Calculated properties

PET-OMat-S (machine-learned potential) predicts that monoclinic lithium palladium iron oxide LiPd2FeO4 (C2/m) has a bulk modulus K of 105 GPa.
HSE06@PBE gives spinel CdY2Se4 (Fd-3m) (+2.25% shear strain between [110] and [001]) a calculated energy gap of 1.43 eV.
rVV10 gives monoclinic VFeP2S6 (C2) (-1% biaxial strain in the (001) plane) a volume of 19.2 Å^3/atom.
PBEsol gives L10 MnGa (P4/mmm) a net magnetization of 1.21 μB per atom.
PBEsol predicts that rhombohedral hafnium carbide Hf8C5 (R-3m) has a density of states within about 0.4 eV of the Fermi energy of 0.407 states/eV per atom.
SevenNet-l3i5 (machine-learned potential) gives InGa3N4 (P-4m2) (+1.2% biaxial strain in the (001) plane) a strain energy per atom of 2.196 meV atom⁻¹ and a mean biaxial stress (tension positive) of 2.251 GPa.
PBE gives SnGe2Se3 (Cm) a lattice parameter a of 18.05 Å, a b of 4.066 Å, a unit-cell edge length c of 4.234 Å, a calculated density of 5.449 g/cc, a mean nearest-neighbor separation of 2.692 Å and a conventional unit cell angle β of 100.9 deg.
PBEsol predicts that orthorhombic intermetallic MgBi2 (Cmcm) (remark: doubtful) has a density of states within about 0.2 eV of the Fermi energy of 0.524 states/eV per atom.
RPBE gives tetragonal Sb2TaReO8 (I-4) a density of states within about 0.4 eV of the Fermi energy of 0.273 states/eV per atom, a degree of spin polarisation around EF of 4.19 % and a largest atomic spin magnetic moment of 0.637 μ_B.
MACE-MPA-0 (machine-learned potential) gives zinc-blende indium arsenide (-3% biaxial strain in the (001) plane) a min. optical phonon freq. at Γ (imag. as negative) of 208.8 1/cm.
PBE+D3(BJ) predicts that orthorhombic magnesium tin oxide MgSnO2 (Imma) (at 4 GPa) has a maximum first-shell bond length around magnesium of 1.993 Å and a ΔV/V of -8.687 %.
HSE06 gives a two-dimensional crystal of WMoS2Se2 (+3.2% uniaxial strain along a shortest lattice vector) a valence band maximum below the vacuum level of 5.94 eV.
optB88-vdW gives hexagonal hafnium ruthenium boride HfRuB (P-62m) an E_form of -0.77 eV per atom.
HSE06@PBE gives Ga4AlBN6 (Cm) a calculated min. direct gap of 3.826 eV.
PBEsol predicts that rhombohedral intermetallic Sn5Bi3 (R3m) has a calculated density of 8.561 g/cc, a mean nearest-neighbor separation of 3.112 Å, a lattice parameter a of 8.739 Å, a unit-cell edge length c of 10.74 Å and an average first-shell bond length around the Sn site of 3.128 Å.
Stillinger-Weber (force field) gives orthorhombic Cd2HgSTe2 (Imm2) (-0.8% uniaxial strain along [001]) a volume of 30.6 Å^3/atom.